crystal  system  theory  remark  result
gas-phase protolysis CoCp2 + HI → CoCpI + CpH  -  transition-state theory with Eckart tunneling on r2SCAN-D4//ωB97X-D3(BJ)  the same calculation in ωB97M-V missed its lab check on rates; needs a change of spin, so may be far slower  log10 of the rate constant in cm³ molecule⁻¹ s⁻¹ (100 °C, quartet path, high-pressure limit) -24.8; log10 of the rate constant in cm³ molecule⁻¹ s⁻¹ (200 °C, quartet path, high-pressure limit) -22.1; log10 of the rate constant in cm³ molecule⁻¹ s⁻¹ (300 °C, quartet path, high-pressure limit) -20.4; log10 of the rate constant in cm³ molecule⁻¹ s⁻¹ (400 °C, quartet path, high-pressure limit) -19.2
the gas-phase ligand exchange Cu(hfac)(vtms) + AlH3 → CuH(vtms) + AlH2(hfac)  hfac: hexafluoroacetylacetonate, vtms: vinyltrimethylsilane, SiC5H12  transition-state theory with Eckart tunneling on PBE0-D3(BJ)//ωB97X-D3(BJ)  not checked against measurements; in ωB97M-V at 300 °C it's limited by collisions, so only an upper bound; overstated, as the saddle lies below the reactants  log10 of the rate constant in cm³ molecule⁻¹ s⁻¹ (100 °C, high-pressure limit) -9.4; log10 of the rate constant in cm³ molecule⁻¹ s⁻¹ (200 °C, high-pressure limit) -9.3; log10 of the rate constant in cm³ molecule⁻¹ s⁻¹ (300 °C, high-pressure limit) -9.3; log10 of the rate constant in cm³ molecule⁻¹ s⁻¹ (400 °C, high-pressure limit) -9.2
Zn(C$_2$H$_5$)$_2$ + CH$_3$OH → Zn(C$_2$H$_5$)(CH$_3$O) + C$_2$H$_6$ (gas-phase protonolysis)  -  transition-state theory with Eckart tunneling on r2SCAN-D4//ωB97X-D3(BJ)  the same calculation in ωB97M-V missed its lab check on rates  log10 of the rate constant in cm³ molecule⁻¹ s⁻¹ (100 °C, high-pressure limit) -20.0; log10 of the rate constant in cm³ molecule⁻¹ s⁻¹ (200 °C, high-pressure limit) -18.9; log10 of the rate constant in cm³ molecule⁻¹ s⁻¹ (300 °C, high-pressure limit) -18.0; log10 of the rate constant in cm³ molecule⁻¹ s⁻¹ (400 °C, high-pressure limit) -17.4
the gas-phase ligand exchange Ir(CH2CHCHCH2)Cp + AlH3 → IrH(CH2CHCHCH2) + AlH2Cp  -  transition-state theory with Eckart tunneling on ωB97M-V//ωB97X-D3(BJ)  not checked against measurements; in ωB97M-V at 300 °C it's limited by the products' separation, so only an upper bound; one step's saddle wasn't found in DFT  log10 of the rate constant in cm³ molecule⁻¹ s⁻¹ (100 °C, high-pressure limit) -29.9; log10 of the rate constant in cm³ molecule⁻¹ s⁻¹ (200 °C, high-pressure limit) -25.0; log10 of the rate constant in cm³ molecule⁻¹ s⁻¹ (300 °C, high-pressure limit) -21.7; log10 of the rate constant in cm³ molecule⁻¹ s⁻¹ (400 °C, high-pressure limit) -19.5
vapor-phase SiCl$_2$ insertion into a bond of SiBr$_4$ producing SiBr$_3$SiBrCl$_2$  -  transition-state theory with Eckart tunneling on CCSD(T)//ωB97X-D3(BJ)  the same calculation in ωB97M-V missed its lab check on rates; may be far slower at low pressure; its basis overbinds saddles with such heavy atoms, so the barrier is probably too low  log10 of the rate constant in cm³ molecule⁻¹ s⁻¹ (100 °C, high-pressure limit) -21.6; log10 of the rate constant in cm³ molecule⁻¹ s⁻¹ (200 °C, high-pressure limit) -20.2; log10 of the rate constant in cm³ molecule⁻¹ s⁻¹ (300 °C, high-pressure limit) -19.2; log10 of the rate constant in cm³ molecule⁻¹ s⁻¹ (400 °C, high-pressure limit) -18.6
HfF$_4$ + HCl → HfClF$_3$ + HF (gas-phase protonolysis)  -  transition-state theory with Eckart tunneling on ωB97M-V//ωB97X-D3(BJ)  this method missed its lab check on rates  log10 of the rate constant in cm³ molecule⁻¹ s⁻¹ (100 °C, high-pressure limit) -14.5; log10 of the rate constant in cm³ molecule⁻¹ s⁻¹ (200 °C, high-pressure limit) -14.1; log10 of the rate constant in cm³ molecule⁻¹ s⁻¹ (300 °C, high-pressure limit) -13.8; log10 of the rate constant in cm³ molecule⁻¹ s⁻¹ (400 °C, high-pressure limit) -13.6
Zn(CH$_3$)$_2$ + Si$_2$H$_6$ → Zn(SiH$_3$)(CH$_3$) + SiH$_3$CH$_3$ (silylation, gas phase)  -  transition-state theory with Eckart tunneling on CCSD(T)//ωB97X-D3(BJ)  not checked against measurements; its basis overbinds saddles with such heavy atoms, so the barrier is probably too low  log10 of the rate constant in cm³ molecule⁻¹ s⁻¹ (100 °C, high-pressure limit) -36.1; log10 of the rate constant in cm³ molecule⁻¹ s⁻¹ (200 °C, high-pressure limit) -31.4; log10 of the rate constant in cm³ molecule⁻¹ s⁻¹ (300 °C, high-pressure limit) -28.3; log10 of the rate constant in cm³ molecule⁻¹ s⁻¹ (400 °C, high-pressure limit) -26.1
the gas-phase abstraction Ir(MeCp)(chd) + H → Ir(cyclo[CH2CHCHCHCHCH])(MeCp) + H2  chd: 1,3-cyclohexadiene  transition-state theory with Eckart tunneling on ωB97M-V//ωB97X-D3(BJ)  not checked against measurements  log10 of the rate constant in cm³ molecule⁻¹ s⁻¹ (100 °C, high-pressure limit) -13.4; log10 of the rate constant in cm³ molecule⁻¹ s⁻¹ (200 °C, high-pressure limit) -12.9; log10 of the rate constant in cm³ molecule⁻¹ s⁻¹ (300 °C, high-pressure limit) -12.5; log10 of the rate constant in cm³ molecule⁻¹ s⁻¹ (400 °C, high-pressure limit) -12.2
bimolecular gas-phase addition step SiH$_2$Cl$_2$ + WO$_2$Cl$_2$ → WO(SiH$_2$ClO)Cl$_3$  -  transition-state theory with Eckart tunneling on CCSD(T)//ωB97X-D3(BJ)  not checked against measurements; may be far slower at low pressure; its basis overbinds saddles with such heavy atoms, so the barrier is probably too low  log10 of the rate constant in cm³ molecule⁻¹ s⁻¹ (100 °C, high-pressure limit) -23.1; log10 of the rate constant in cm³ molecule⁻¹ s⁻¹ (200 °C, high-pressure limit) -21.5; log10 of the rate constant in cm³ molecule⁻¹ s⁻¹ (300 °C, high-pressure limit) -20.4; log10 of the rate constant in cm³ molecule⁻¹ s⁻¹ (400 °C, high-pressure limit) -19.6
gas-phase reaction MoO2Br2 + SiF(OH)(OSiH3)2 → MoO(OSiF(OSiH3)2)(OH)Br2  second reactant: a molecular model of a silanol beside a fluoride; surface modeled: silica  transition-state theory with Eckart tunneling on PW6B95-D3(BJ)//ωB97X-D3(BJ)  not checked against measurements  log10 of the rate constant in cm³ molecule⁻¹ s⁻¹ (100 °C, high-pressure limit) -24.8; log10 of the rate constant in cm³ molecule⁻¹ s⁻¹ (200 °C, high-pressure limit) -23.4; log10 of the rate constant in cm³ molecule⁻¹ s⁻¹ (300 °C, high-pressure limit) -22.4; log10 of the rate constant in cm³ molecule⁻¹ s⁻¹ (400 °C, high-pressure limit) -21.7
the gas-phase protolysis SiHCl3 + CH3CH(CH3)OH → SiHCl2OCH(CH3)2 + HCl  -  transition-state theory with Eckart tunneling on PBE0-D3(BJ)//ωB97X-D3(BJ)  the same calculation in ωB97M-V missed its lab check on rates  log10 of the rate constant in cm³ molecule⁻¹ s⁻¹ (100 °C, high-pressure limit) -20.8; log10 of the rate constant in cm³ molecule⁻¹ s⁻¹ (200 °C, high-pressure limit) -19.7; log10 of the rate constant in cm³ molecule⁻¹ s⁻¹ (300 °C, high-pressure limit) -18.9; log10 of the rate constant in cm³ molecule⁻¹ s⁻¹ (400 °C, high-pressure limit) -18.4
the gas-phase silylation Co(CH2CHCH2)(CO)3 + SiH2Cl2 → Co(SiHCl2)(CO)3 + CH3CHCH2  -  transition-state theory with Eckart tunneling on r2SCAN-D4//ωB97X-D3(BJ)  not checked against measurements; part of the path wasn't followed, so the barrier may be higher  log10 of the rate constant in cm³ molecule⁻¹ s⁻¹ (100 °C, high-pressure limit) -25.7; log10 of the rate constant in cm³ molecule⁻¹ s⁻¹ (200 °C, high-pressure limit) -23.4; log10 of the rate constant in cm³ molecule⁻¹ s⁻¹ (300 °C, high-pressure limit) -21.9; log10 of the rate constant in cm³ molecule⁻¹ s⁻¹ (400 °C, high-pressure limit) -20.9